Computed values

| compound | symmetry | case | method | remark | result |
|---|---|---|---|---|---|
| Sc6BC | P2/c | 2 + 2 superlattice | GGA-PBEsol | - | ρ 3.064 g cm⁻³; average nearest-neighbor distance ⟨d_NN⟩ 2.520 Å; cell parameter a 8.648 Å; cell length b 6.875 Å; unit-cell parameter c 5.605 Å; angle between the a and c axes of the conventional cell 107.9 degrees |
| chalcopyrite CuBSe2 | - | - | evGW0@PBEsol | - | theoretical band-gap energy 2.12 eV |
| BaCu2O2 | I4_1/amd | - | MACE-MPA-0 (machine-learned potential) | - | ΔE_f -1.43 eV per atom |
| KNaNb2O6 | P4mm | 2 + 2 superlattice | DD-RSH-CAM | - | median ħω of optical transitions 8.829 eV |
| Fe2PtPdSi2 | P4mm | - | GGA-PBEsol | - | cell volume per atom 12.7 Å³ per atom |
| TaMoIr4Co2 | Pm | 1 + 1 superlattice | BEEF-vdW | - | electronic DOS in a window of about ±0.4 eV centered on the Fermi energy 0.718 states/eV per atom |
| CaCo2SiGe | I4mm | - | DFT-LDA | doubtful: it includes the strain energy of another functional's geometry | ΔE_f -0.64 eV per atom |
| Cu2Zn2Ge | P-3m1 | - | HSE06 hybrid DFT | - | ΔE_f 0.01 eV per atom |